First-principles data

crystal  symmetry  system  functional  remark  result
reaction MoH2Cp2(g) + Si2Cl6(g) + 3 H2(g) → MoSi2(s) + 2 CpH(g) + 6 HCl(g)  -  -  CCSD(T) with measured sublimation enthalpies and rev-vdW-DF2's formation energy of the solid  -  ΔH(298 K) of reaction 2.56 eV
c-Si  -  gold interstitial, spin-polarized, total moment 0 μB at charge state +1 and 1 μB at charge state 0  DFT (r2SCAN)  one charge is never the lowest (negative U); one vibration describes it poorly; from an extrapolated curve; such values missed their lab check  Huang–Rhys factor for lattice relaxation after the charge-state change +1 → 0, evaluated in charge state 0 15
loss of one F atom from adsorbed SiF(CH₃)₂ to the Mo(110) surface, leaving Si(CH₃)₂* and F*  -  -  rev-vdW-DF2  this method missed its lab check  intrinsic activation energy of the surface step, from the adsorbed reactant 0.51 eV
regular silicon-silicon bond close to the Si(001)/nitrided SiO₂ interface  -  1.2 Å into the Si from interface 1, total charge 0, reaction: Si-Si + NH3 → Si-NH2 + H-Si  DFT (r2SCAN)  one path at one site in one model; not checked against measurements  energy change from the isolated neutral site and gaseous NH₃ to the initial state -0.05 eV; saddle-point energy relative to the neutral site and NH₃ at infinite separation 2.04 eV; EFS relative to neutral site + NH₃(g) 0.62 eV
HfSi₂  Cmcm, #63  Hf_Si–Si_i complex, most stable configuration found  r²SCAN + dilute-defect thermodynamics with r²SCAN vibrations  not checked against measurements  lg cd at thermal equilibrium, 400 °C, stoichiometric material, cd per lattice site -43.1; log10 ceq (per lattice site) at 400 °C, Hf-rich by 0.2 at.% -37.2; log10 ceq (per lattice site) at 400 °C, Si-rich by 0.2 at.% -46.1
monoclinic HfO₂  -  copper interstitial, spin-polarized, total moment 0 μB at charge state +3 and 1 μB at charge state +2  DFT (r2SCAN)  the host also self-traps holes; such energies were too low in their lab check  vertical excitation energy from the VBM to the defect level, initial charge state +3 1.23 eV
gaseous tetraisopropoxohafnium (Hf(OiPr)4)  -  C atom (bonded to 3 H and C; one of 8 alike), in the isolated-molecule limit  r²SCAN on r²SCAN+rVV10 geometries  -  initial-state Bader charge of C (no core hole) 0.03 e; Bader atomic charge q(C) in the core-hole final state, hole charge counted -1.09 e
isolated Se⁰–Y⁰ atom pair  -  lowest-energy state found, classical scattering from the repulsive branch, Y incident on Se at rest, as a function of laboratory energy  scalar-relativistic r²SCAN  not checked against measurements  cross-section for nuclear stopping at an energy of 213 eV 498 eV Å²; cross-section for nuclear stopping at an energy of 638 eV 907 eV Å²; cross-section for nuclear stopping at an energy of 2126 eV 1580 eV Å²; cross-section for nuclear stopping at an energy of 6377 eV 2520 eV Å²
HfO₂/SiO₂ bilayer on (001) silicon  -  Si atom (bonded to 1 O at 1.64 Å and 3 Si at 2.38 to 2.47 Å; 1.3 Å from the defect's centre; 0.2 Å into the Si from the Si/SiO2 interface at the channel's lower face) at an O vacancy (charge 0; 0.9 Å into the amorphous SiO2 from the Si/SiO2 interface at the channel's lower face) in a stack  r²SCAN ΔSCF on HSE06 geometries  atoms' shifts narrowly missed their lab check; one small model of the interface; the frozen core made Si's shifts 12% too large in test molecules  Si 2p binding energy shift with respect to the average in the interior of defect-free silicon 1.15 eV
Si–O scission by H₃PO₄(aq) in Si(OH)₃-OPO(OH)₂ (PSG cluster model)  -  3 extra explicit H2O, [etchant] = 1 M, associative alternative to the lowest pathway found  ωB97M-V/C-PCM//B3LYP-D4  this method missed its lab check  overall free-energy barrier ΔG‡ (25 °C, largest climb from the reactants or any earlier minimum) 39.8 kJ mol⁻¹
the aqueous cleavage of the Ge-O bond of Ge(OH)3-OSiH3 (a cluster model of SiGe's oxide) by HF2⁻ with NH4⁺  -  3 further explicit waters, etchant at 1 mol/L, its parts already together, associative path  ωB97M-V/SMD//B3LYP-D4  this method missed its lab check; the vibrations don't confirm a saddle  overall free-energy barrier ΔG‡ (25 °C, largest climb from the reactants or any earlier minimum) 28.6 kJ mol⁻¹; log10 of the reaction rate per bond in 1/s from the Eyring equation at 25 °C with the preassociated etchant complex at 1 M 7.8
zb-AlN:Sc with Sc on 12.5% of cation sites  -  0 GPa, Al₄₂Sc₆N₄₈ quasirandom supercell, single configuration  r²SCAN+rVV10  -  CN_eff(Al) 4.0; mean bond length of aluminum atoms 1.899 Å; CN_eff(Sc) 4.0; mean bond length of scandium atoms 2.056 Å; CN_eff(N) 3.9; mean bond length of nitrogen atoms 1.911 Å